an independent-particle absorption spectrum (r²SCAN+rVV10, shifted to HSE06's gap) predicts that Zn2CaAs2 [P-3m1] (gap: HSE06, wavelength: 589, thickness: 500) has a calculated absorption onset offset E_onset − Eg of 0.72 eV, a refractive index at 589 nm of 3.75 and a birefringence (λ = 589 nm) of 0.026.

an independent-particle absorption spectrum (r²SCAN, shifted to HSE06's gap) predicts that MgLi2GeO4 [Pmn2_1] (gap: HSE06, wavelength: 589, thickness: 500) has a calculated absorption onset offset E_onset − Eg of 0.03 eV, a refractive index at 589 nm of 1.67 and a birefringence (λ = 589 nm) of 0.007.